When Zr4ZnSiC2 in P-6m2 is calculated with PBEsol, the density of states N(E) averaged over approximately EF ± 0.2 eV is 0.581 states/eV per atom, the Hill-averaged shear modulus GH is 64.10 GPa, the E_Hill is 166.1 GPa, the elastic stiffness coefficient c11 is 247.8 GPa, the elastic stiffness coefficient c12 is 94.26 GPa and the elastic stiffness coefficient c13 is 80.23 GPa. We ran SCAN on TiPtCu2 in P4/mmm (in the HfPtCu2 lattice) and found that its density of states N(E) averaged over approximately EF ± 0.2 eV is 0.866 states/eV per atom, its average Fermi velocity is 3.508 10⁵ m/s, its spin polarisation near the Fermi level is 20.41 % and its highest spin magnetic moment among all atomic sites is 0.574 μB. When Hf3Si2 in P4/mbm (biaxially strained by +0.5% in the (001) plane) is calculated with HSE06, the density of states N(E) averaged over approximately EF ± 0.2 eV is 0.490 states/eV per atom, the E_strain is 0.897 meV per atom and the average of the two in-plane principal stresses (tension taken as positive) is 1.525 GPa. When TaRu5Si4 in P4/mmm (under an applied pressure of 8 GPa) is calculated with HSE06, the density of states N(E) averaged over approximately EF ± 0.2 eV is 0.281 states/eV per atom.